DFT results

[LAK on r²SCAN geometries] amorphous In-Zn oxide (In:Zn = 1:2), In atom (bonded to 4 O; 3.23 Å from the defect) at interstitial H (charge +1; as a hydroxyl; nearest metals Zn at 2.4 Å, Zn at 2.6 Å, Zn at 2.6 Å, In at 2.7 Å and In at 2.8 Å) (remark: such values missed their lab check, which had only other elements; a learned potential made the glass): C_Q (e²qQ/h) of ¹¹⁵In = 185 MHz
[LAK on r²SCAN geometries] amorphous 3:1:2 indium-gallium-zinc oxide, In atom (bonded to 6 O; 3.94 Å from the defect) at interstitial H (charge -1; as a hydroxyl; nearest metals Zn at 2.3 Å, Ga at 2.4 Å, Zn at 2.7 Å, In at 2.8 Å and Ga at 2.8 Å) (remark: such values missed their lab check, which had only other elements; a learned potential made the glass; it may ionize in a larger cell; metals trap two of the electrons, and in HSE06 such forms are almost never as stable as charge +1; includes a lasting rearrangement of the glass): C_Q (e²qQ/h) of ¹¹⁵In = -189 MHz
[r2SCAN meta-GGA] amorphous 5:1:6 indium-gallium-zinc oxide, In atom (bonded to 4 O and 1 H; to 5 O without the defect; 2.28 Å from the defect) at an O vacancy holding one H (charge +1; as H on metal; the missing O was bonded to 2 In and 2 Zn; nearest metals Zn at 2.0 Å, In at 2.2 Å, Zn at 2.2 Å, In at 2.3 Å and Ga at 3.7 Å) (remark: such values missed their lab check, which had only other elements; a learned potential made the glass): C_Q (e²qQ/h) of ¹¹⁵In = 242 MHz, quadrupole asymmetry parameter η = 0.29
[r2SCAN meta-GGA] amorphous 4:2:3 indium-gallium-zinc oxide, In atom (bonded to 6 O at 2.09 to 2.42 Å), quenched, defect-free, sample ID 3 (remark: such values missed their lab check, which had only other elements; a learned potential made the glass): C_Q (e²qQ/h) of ¹¹⁵In = 95 MHz, quadrupole asymmetry parameter η = 0.89
[HSE06 on r²SCAN geometries] amorphous 1:3:2 indium-gallium-zinc oxide, In atom (bonded to 4 O and 1 H; to 5 O without the defect; 2.12 Å from the defect) at an O vacancy holding one H (charge +1; as H on metal; the missing O was bonded to 1 In, 1 Ga and 2 Zn; nearest metals Ga at 1.8 Å, Zn at 1.9 Å, In at 2.4 Å, Zn at 2.6 Å and Ga at 3.6 Å) (remark: such values missed their lab check, which had only other elements; a learned potential made the glass): C_Q (e²qQ/h) of ¹¹⁵In = -230 MHz
[LAK on r²SCAN geometries] amorphous In-Ga oxide (In:Ga = 1:1), In atom (bonded to 5 O; 2.94 Å from the defect) at interstitial H (charge +1; as a hydroxyl; nearest metals In at 2.7 Å, In at 2.7 Å, In at 2.9 Å, Ga at 2.9 Å and In at 3.0 Å) (remark: such values missed their lab check, which had only other elements; a learned potential made the glass; the sign means little, as η is near 1): C_Q (e²qQ/h) of ¹¹⁵In = 82 MHz
[HSE06 on r²SCAN geometries] amorphous form of In₂O₃, In atom (bonded to 5 O at 2.08 to 2.23 Å) (the higher in coupling of 2 such), quenched, defect-free, sample ID 4 (remark: such values missed their lab check, which had only other elements; a learned potential made the glass): C_Q (e²qQ/h) of ¹¹⁵In = 71 MHz
[HSE06 on r²SCAN geometries] amorphous indium-zinc oxide (5:1 In:Zn), In atom (bonded to 4 O; 3.46 Å from the defect) at an O vacancy (charge 0; the missing O was bonded to 4 In; nearest metals In at 2.0 Å, In at 2.1 Å, In at 2.3 Å, In at 2.4 Å and In at 3.5 Å) (remark: such values missed their lab check, which had only other elements; a learned potential made the glass; it may ionize in a larger cell): C_Q (e²qQ/h) of ¹¹⁵In = 311 MHz
[LAK on r²SCAN geometries] underdense amorphous InGaZnO₄ of density 5.24 g/cm³, In atom (bonded to 5 O; 3.95 Å from the defect) at interstitial H (charge +1; as a hydroxyl; nearest metals Ga at 2.4 Å, Ga at 2.5 Å, Ga at 2.5 Å, Ga at 2.6 Å and Zn at 2.8 Å) (remark: such values missed their lab check, which had only other elements; a learned potential made the glass): C_Q (e²qQ/h) of ¹¹⁵In = -196 MHz
[LAK on r²SCAN geometries] amorphous 2:2:1 indium-gallium-zinc oxide, In atom (bonded to 5 O; 2.66 Å from the defect) at interstitial H (charge -1; as a hydroxyl; nearest metals Zn at 2.5 Å, In at 2.7 Å, In at 2.8 Å, Ga at 2.9 Å and Zn at 2.9 Å) (remark: such values missed their lab check, which had only other elements; a learned potential made the glass; it may ionize in a larger cell; metals trap two of the electrons, and in HSE06 such forms are almost never as stable as charge +1; includes a lasting rearrangement of the glass): C_Q (e²qQ/h) of ¹¹⁵In = -159 MHz
[HSE06 on r²SCAN geometries] amorphous 3:1:1 indium-gallium-zinc oxide, In atom (neighbours O at 2.07, 2.13, 2.17 and 2.40 Å; H at 1.82 Å; nearest metal Ga at 3.13 Å; 1.82 Å from the defect) at interstitial H (charge -1; as H on metal; nearest metals In at 1.8 Å, In at 2.2 Å, Ga at 2.6 Å, In at 2.8 Å and In at 3.4 Å) (remark: such values missed their lab check, which had only other elements; a learned potential made the glass; usually not the lowest form at this charge; includes a lasting rearrangement of the glass): C_Q (e²qQ/h) of ¹¹⁵In = 370 MHz, quadrupole asymmetry parameter η = 0.55
[LAK on r²SCAN geometries] amorphous 5:1:3 indium-gallium-zinc oxide, In atom (bonded to 6 O; 3.67 Å from the defect) at interstitial H (charge -1; as H on metal; nearest metals In at 2.0 Å, In at 2.0 Å, Zn at 2.4 Å, Zn at 2.8 Å and In at 3.6 Å) (remark: such values missed their lab check, which had only other elements; a learned potential made the glass; usually not the lowest form at this charge): C_Q (e²qQ/h) of ¹¹⁵In = -63 MHz